First-principles data

C$_{22}$H$_{18}$ in P$\bar{1}$; r2SCAN+rVV10; electrons per atom (filled shells, C 2p) 3.0; band centre from the valence band top (filled shells, C 2p) -4.62 eV; electrons per atom (filled shells, H 1s) 0.7; band centre from the valence band top (filled shells, H 1s) -6.19 eV